Task: estimate the r2SCAN+U shifted to the HSE06 gap result for Na4Ni(P2O7)F2 in Imma.
Answer: refractive index at long wavelengths 1.51, electronic permittivity 2.27, refractive index at 589 nm 1.52, birefringence at long wavelengths 0.009, birefringence at 589 nm 0.009 and Abbe number 70

Q: What does r2SCAN+rVV10 shifted to the HSE06 gap give for FrAmCl6 in R-3m?
A: The refractive index at long wavelengths is 2.05, the electronic permittivity is 4.22, the refractive index at 589 nm is 2.55, the birefringence at long wavelengths is 0.033, the birefringence at 589 nm is 0.439 and the onset of direct absorption at 1 per μm is 1.71 eV.

Task: estimate the r2SCAN+U+rVV10 shifted to the HSE06 gap result for Cs2CrCl5 in P4/mmm.
Answer: refractive index at long wavelengths 1.72, electronic permittivity 2.97, refractive index at 589 nm 1.77, birefringence at long wavelengths 0.007, birefringence at 589 nm 0.019 and Abbe number 21

Q: What does r2SCAN+rVV10 shifted to the HSE06 gap give for Al2Te2Se in Imm2?
A: The refractive index at long wavelengths is 2.55, the electronic permittivity is 6.52, the refractive index at 589 nm is 2.74, the birefringence at long wavelengths is 0.016, the birefringence at 589 nm is 0.019 and the onset of direct absorption at 1 per μm is 3.04 eV.

Q: What does r2SCAN+rVV10 shifted to the HSE06 gap give for MgPtCl6 in C2/m?
A: The refractive index at long wavelengths is 2.10, the electronic permittivity is 4.40, the refractive index at 589 nm is 2.22, the birefringence at long wavelengths is 0.085, the birefringence at 589 nm is 0.107 and the onset of direct absorption at 1 per μm is 3.05 eV.

Task: estimate the r2SCAN shifted to the HSE06 gap result for Ba2Cu3F10 in C2/m.
Answer: refractive index at long wavelengths 1.59, electronic permittivity 2.53, refractive index at 589 nm 1.62, birefringence at long wavelengths 0.009, birefringence at 589 nm 0.017 and Abbe number 25

Q: What does r2SCAN+rVV10 shifted to the HSE06 gap give for C11H11N3O2S in P-1?
A: The refractive index at long wavelengths is 1.76, the electronic permittivity is 3.11, the refractive index at 589 nm is 1.81, the birefringence at long wavelengths is 0.150, the birefringence at 589 nm is 0.163 and the Abbe number is 25.

Q: What does r2SCAN shifted to the HSE06 gap give for Rb3CmF8 in I4/mmm?
A: The refractive index at long wavelengths is 1.75, the electronic permittivity is 3.05, the refractive index at 589 nm is 1.43, the birefringence at long wavelengths is 0.058, the birefringence at 589 nm is 0.300 and the onset of direct absorption at 1 per μm is 1.17 eV.

Q: What does r2SCAN shifted to the HSE06 gap+SOC give for Sr3UO6 in P2_1/c?
A: The refractive index at long wavelengths is 1.89, the electronic permittivity is 3.57, the refractive index at 589 nm is 1.93, the birefringence at long wavelengths is 0.024, the birefringence at 589 nm is 0.025 and the Abbe number is 35.

Q: What does r2SCAN+rVV10 shifted to the HSE06 gap give for RbPaSnS4 in Imma?
A: The refractive index at long wavelengths is 2.51, the electronic permittivity is 6.30, the refractive index at 589 nm is 2.82, the birefringence at long wavelengths is 0.033, the birefringence at 589 nm is 0.028 and the onset of direct absorption at 1 per μm is 2.14 eV.

Q: What does r2SCAN shifted to the HSE06 gap give for LiMnSb in P4/nmm?
A: The refractive index at long wavelengths is 3.02, the electronic permittivity is 9.14, the refractive index at 589 nm is 3.83, the birefringence at long wavelengths is 0.138, the birefringence at 589 nm is 0.316 and the onset of direct absorption at 1 per μm is 1.89 eV.

Task: estimate the r2SCAN shifted to the HSE06 gap result for Na2TlInS4 in P2/m.
Answer: refractive index at long wavelengths 2.50, electronic permittivity 6.26, refractive index at 589 nm 2.77, birefringence at long wavelengths 0.147, birefringence at 589 nm 0.229 and onset of direct absorption at 1 per μm 2.20 eV